r2SCAN gives Bi2Pd15Ca3 in #194 a bulk modulus of 120 GPa. r2SCAN gives Ru3V in #164 a bulk modulus of 285 GPa. r2SCAN gives Pd2Ir3Mn3 in #99 a bulk modulus of 194 GPa. r2SCAN+rVV10 gives Al4As2S3 in Cmc21 a bulk modulus of 46 GPa. r2SCAN gives CsSb2O8P in #12 a bulk modulus of 84 GPa. r2SCAN gives GaNi3Mg2 in #166 a bulk modulus of 126 GPa. r2SCAN gives Sn12Rh8ScRb9O42 in #2 a bulk modulus of 65 GPa. r2SCAN gives BiAgSe2 in #227 a bulk modulus of 61 GPa.